[SevenNet-0 (machine-learned potential)] Bi2O8SSb4 [P-1]: isotropic shear modulus μ (Hill approximation) = 11.89 GPa, VRH-averaged elastic modulus E = 28.87 GPa, highest Gamma-point phonon wavenumber of the calculated cell = 663.4 1/cm, Poisson's ratio from the Hill-averaged bulk and shear moduli = 0.214, longitudinal acoustic velocity (polycrystalline average) = 2.368 km s⁻¹, shear sound speed (polycrystalline) = 1.429 km s⁻¹
[MACE-MPA-0+D3(BJ) (machine-learned potential)] LiInO2 (lithium indate) [R-3m]: isotropic shear modulus μ (Hill approximation) = 51.65 GPa, VRH-averaged elastic modulus E = 132.9 GPa, c11 = 230.8 GPa, c12 = 85.75 GPa, c13 = 44.19 GPa, c33 = 154.3 GPa
[DFT (PBEsol)] Be2Se4TeZn3 [Imm2]: isotropic shear modulus μ (Hill approximation) = 34.18 GPa, VRH-averaged elastic modulus E = 87.54 GPa, Poisson's ratio from the Hill-averaged bulk and shear moduli = 0.281, longitudinal acoustic velocity (polycrystalline average) = 4.658 km s⁻¹, shear sound speed (polycrystalline) = 2.571 km s⁻¹
[DFT (PBEsol)] AlInPSb [P222_1]: isotropic shear modulus μ (Hill approximation) = 29.37 GPa, VRH-averaged elastic modulus E = 75.66 GPa, Poisson's ratio from the Hill-averaged bulk and shear moduli = 0.288, theoretical Vickers hardness (H_v, empirical model) = 4.434 GPa, longitudinal acoustic velocity (polycrystalline average) = 4.662 km s⁻¹
[PET-OMAD-S (machine-learned potential)] SiO2 (silicon(IV) oxide) [C222_1], at 6 GPa: isotropic shear modulus μ (Hill approximation) = 22.88 GPa, VRH-averaged elastic modulus E = 59.19 GPa, Poisson's ratio from the Hill-averaged bulk and shear moduli = 0.293, longitudinal acoustic velocity (polycrystalline average) = 5.404 km s⁻¹, shear sound speed (polycrystalline) = 2.921 km s⁻¹, Debye temperature (elastic) = 419.3 K [experimental value: SiO2 (amorphous) at ambient pressure: longitudinal speed of sound = 5.96 km/s (typical value for silica optical fibre), transverse speed of sound = 3764 m/s (293 K, fused silica); SiO2 (amorphous, fused silica) at ambient pressure: Young's modulus = 72.4 GPa (298 K); SiO2 (amorphous, vitreous) at ambient pressure: shear modulus = 31 GPa (298 K), Poisson's ratio = 0.17 (298 K); SiO2 (quartz, P3121) at ambient pressure: Debye temperature = 570 K (298 K, from elastic constants, from room-temperature elastic constants)]
[PET-MAD-S 1.6 (machine-learned potential)] K3Bi3Te2SSe3 [Cm]: isotropic shear modulus μ (Hill approximation) = 17.28 GPa, VRH-averaged elastic modulus E = 43.41 GPa, highest Gamma-point phonon wavenumber of the calculated cell = 189.9 1/cm, E_mix (ref. KBiSSe and KBiTeSe, both R3m) = 13.53 meV atom⁻¹, Poisson's ratio from the Hill-averaged bulk and shear moduli = 0.256, longitudinal acoustic velocity (polycrystalline average) = 3.112 km s⁻¹
[SevenNet-0 (machine-learned potential)] LaNbO6PbZn [R3]: isotropic shear modulus μ (Hill approximation) = 36.15 GPa, VRH-averaged elastic modulus E = 96.22 GPa, Poisson's ratio from the Hill-averaged bulk and shear moduli = 0.331, longitudinal acoustic velocity (polycrystalline average) = 4.423 km s⁻¹, shear sound speed (polycrystalline) = 2.224 km s⁻¹, Debye temperature (elastic) = 310.8 K
[PET-MAD-S 1.6 (machine-learned potential)] Pb4SnSe5 [C2/m]: isotropic shear modulus μ (Hill approximation) = 22.70 GPa, VRH-averaged elastic modulus E = 58.77 GPa, Poisson's ratio from the Hill-averaged bulk and shear moduli = 0.294, longitudinal acoustic velocity (polycrystalline average) = 3.194 km s⁻¹, shear sound speed (polycrystalline) = 1.724 km s⁻¹, Debye temperature (elastic) = 186.1 K
[PET-OMAD-S (machine-learned potential)] ScOF (scandium oxide fluoride) [Pnma]: isotropic shear modulus μ (Hill approximation) = 70.01 GPa, VRH-averaged elastic modulus E = 179.7 GPa, Poisson's ratio from the Hill-averaged bulk and shear moduli = 0.283, longitudinal acoustic velocity (polycrystalline average) = 7.587 km s⁻¹, shear sound speed (polycrystalline) = 4.173 km s⁻¹, Debye temperature (elastic) = 622.5 K
[MACE-MPA-0 (machine-learned potential)] AuCo2Fe2Ti [Imm2]: isotropic shear modulus μ (Hill approximation) = 74.01 GPa, VRH-averaged elastic modulus E = 195.4 GPa, highest Gamma-point phonon wavenumber of the calculated cell = 260.4 1/cm, E_mix (ref. TiCo4Au and TiFe4Au, both F-43m) = -26.65 meV atom⁻¹, Poisson's ratio from the Hill-averaged bulk and shear moduli = 0.320, longitudinal acoustic velocity (polycrystalline average) = 5.278 km s⁻¹
[r2SCAN meta-GGA] Al2CaO6Sn [R3]: isotropic shear modulus μ (Hill approximation) = 101.6 GPa, VRH-averaged elastic modulus E = 255.7 GPa, c11 = 371.8 GPa, c12 = 150.0 GPa, c13 = 78.09 GPa
[rVV10] AgAl2C2Cl8CuO2 [P1]: isotropic shear modulus μ (Hill approximation) = 5.00 GPa, VRH-averaged elastic modulus E = 13.12 GPa, highest Gamma-point phonon wavenumber of the calculated cell = 2109 1/cm, E_mix (ref. CuAlCOCl4 and AgAlCOCl4, both P-1) = 3.641 meV atom⁻¹, Poisson's ratio from the Hill-averaged bulk and shear moduli = 0.312
[Stillinger-Weber (force field)] Hg4STeSe2 [Cm]: isotropic shear modulus μ (Hill approximation) = 18.02 GPa, VRH-averaged elastic modulus E = 48.46 GPa, highest Gamma-point phonon wavenumber of the calculated cell = 325.6 1/cm, E_mix (ref. Hg4SSe3 and Hg4STe3, both Cm) = 7.041 meV atom⁻¹, Poisson's ratio from the Hill-averaged bulk and shear moduli = 0.344, longitudinal acoustic velocity (polycrystalline average) = 3.058 km s⁻¹
[PET-MAD-S 1.6 (machine-learned potential)] InPdSn [Cmmm]: isotropic shear modulus μ (Hill approximation) = 24.50 GPa, VRH-averaged elastic modulus E = 65.77 GPa, Poisson's ratio from the Hill-averaged bulk and shear moduli = 0.342, longitudinal acoustic velocity (polycrystalline average) = 3.412 km s⁻¹, shear sound speed (polycrystalline) = 1.671 km s⁻¹, Debye temperature (elastic) = 201.1 K
[MACE-MPA-0 (machine-learned potential)] Al3Cu4Rh [P3m1]: isotropic shear modulus μ (Hill approximation) = 45.45 GPa, VRH-averaged elastic modulus E = 121.1 GPa, c11 = 174.7 GPa, c12 = 89.19 GPa, c13 = 85.60 GPa, c33 = 218.3 GPa
[PET-OMAD-S (machine-learned potential)] Pb2S3SeSn2 [R-3m]: isotropic shear modulus μ (Hill approximation) = 24.47 GPa, VRH-averaged elastic modulus E = 63.57 GPa, c11 = 84.66 GPa, c12 = 28.27 GPa, c13 = 45.13 GPa, c33 = 68.31 GPa